Computed values

| formula | space group | system | method | γ_(100) (most stable termination, K-rich limit) [J/m²] | work function of the most stable (100) termination in the K-rich limit [eV] |
|---|---|---|---|---|---|
| KWO3 | Pm-3m, no. 221 | face: (1 0 0), rich: K | r2SCAN+rVV10 | 0.41 | 1.56 |